DFT results

Q: What does GGA-PBEsol give for the band of the symmetric C-H stretch of CH3 bonded to N (2 modes per cell) at the reacting site before the step O-H* + O-SiMe2(NMe2)* → (O)2SiMe2* + HNMe2 (earlier: SiMe2(NMe2)2 binds at O-H and loses NMe2 as HNMe2) on a-SiO2 (4.1 OH/nm²) (1.5 nm² per periodic cell) (remark: not checked against measurements; one small patch, and a learned potential made the glass)?
A: The surface-normal component of the infrared intensity per cell is 14 km/mol.

Q: What does r2SCAN+rVV10 give for the band of the bend of SiH bonded to Si (mixed with the bend of SiH bonded to three Si; one mode per cell) at the reacting site after the step SiH3* → SiH* + H2(g) (at two bonded surface atoms (Si-SiH3 and Si-H)) on otherwise H-covered Si(110) (1.3 nm² cell) (remark: not checked against measurements; this method's intensities are noisy on Si and Ge, and weak ones by twofold or more; the product may have lower forms)?
A: The surface-normal component of the infrared intensity per cell is 0.3 km/mol.